Computed values

* Si32Te63Se5 glass (at.%): r2SCAN with HSE06's shift (remark: a learned potential made the glass) index of refraction at 1550 nm 2.962
* amorphous Zr93Y7 oxide: r2SCAN+rVV10 (remark: a learned potential made the glass) average O Born effective charge Z* -2.59 e, average Y Born effective charge Z* 4.00 e, average Zr Born effective charge Z* 5.18 e